DFT results

- monoclinic HfO2, S_O–Al_Hf complex, charge 0, spin 1/2, on the O site with 3 Hf at a mean 2.08 Å, about C1 symmetry, nucleus: S with 1 Al at 2.25 Å, 1 O at 2.28 Å and 3 Hf at 2.56 to 3.02 Å, part of the defect and with the most spin: DFT-HSE06 (remark: this charge is never the stable one) ³³S quadrupolar coupling constant CQ -31.6 MHz, ηQ 0.29, Voronoi atomic spin population ρ 0.477 electrons, site-projected net spin of s character (PAW sphere) 0.017 electrons, spin-up minus spin-down p occupation in the atom's PAW sphere 0.299 electrons, integrated d spin density inside the atomic PAW sphere 0.008 electrons